Computed values

adsorbate-free Ru(0001), surface Ru atom (bonded to H and 9 Ru, and to Si of the adsorbate; 0.1 Å above the adsorbate-free surface's top heavy atom) beside intact adsorbed SiH2, surface coverage 0.99 nm⁻² by RPBE ΔSCF on r²SCAN+rVV10 geometries (remark: its lab check passed, but had no case like this; partly dissociated, with a bond stretched by over 18%; at best metastable, as a reacted form is lower) -> Fermi-referenced Ru 3d5/2 XPS binding energy calibrated to a single measured peak 279.82 eV, ruthenium 3d5/2 core-electron binding energy shift (ΔCEBE) from the same level in the substrate -0.18 eV
P21/c ZrO<sub>2</sub> with 6.25% of the cations replaced by Ba, charge-balanced by O vacancies at 3.12% site concentration, in-plane lattice fixed to the polar phase's (001) plane at +2% biaxial strain, most stable orientation of this phase, one Zr<sub>30</sub>Ba<sub>2</sub>O<sub>62</sub> special quasirandom structure by r2SCAN (remark: not checked against measurements) -> smallest pseudocubic lattice constant 5.173 Å, second-longest pseudocubic lattice parameter 5.188 Å, length of the longest pseudocubic cell edge 5.438 Å
cleavage of the PO(OH)–O bond in gas-phase PO<sub>2</sub>(OH) by CCSD(T)//ωB97X-D3(BJ) (remark: not checked against measurements) -> dissociation energy at 0 K 4.92 eV
interstitial O defect in the near-interface region of an amorphous Al<sub>2</sub>O<sub>3</sub>/bixbyite In<sub>2</sub>O<sub>3</sub>(001) stack, a-Al<sub>2</sub>O<sub>3</sub> side, 1.9 Å from interface 2, nearest neighbors 2 Al and 1 In (q = +2), 4 Al (q = -2) by HSE06 (remark: one site in one model; the glass itself may hold the carrier; the defect moves or rebonds away from this site; its depth differs with its charge; a lower state of another sort isn't counted; this method missed its lab check; includes rebonding) -> configuration-coordinate difference ΔQ between the +2 and +1 charge states 9.2 amu^½ Å
a single Ta adatom on bare Si(100), with buckled dimers (p(2×2)) by HSE06+D3(BJ)//r²SCAN+rVV10 (remark: the same calculation in r2SCAN+rVV10 missed its lab check on metal adatoms; D3's coefficients switch near this geometry) -> adsorption energy relative to the free atom (negative = bound) -6.429 eV
gas-phase reaction SiCl3CH3 → SiCl2CH3 + Cl by rev-vdW-DF2//PBE0-D3(BJ) (remark: not checked against measurements) -> 298 K enthalpy of reaction 449.6 kJ mol⁻¹
amorphous In-Zn oxide (In:Zn = 5:1), O atom (bonded to 3 In and 1 Zn; 3.89 Å from the defect) at an O vacancy holding one H (charge +1; as H on metal; the missing O was bonded to 4 In; nearest metals In at 2.2 Å, In at 2.3 Å, In at 2.5 Å, In at 2.7 Å and Zn at 2.9 Å) by LAK on r²SCAN geometries (remark: such values missed their lab check; a learned potential made the glass) -> electric quadrupole coupling constant C_Q of the O-17 nucleus 1.75 MHz
sinoite (Si<sub>2</sub>ON<sub>2</sub>), substitutional Sn on the Si site by r²SCAN with HSE06 band edges -> most positive thermodynamically stable charge state 0.00 e, lowest stable defect charge state -2 e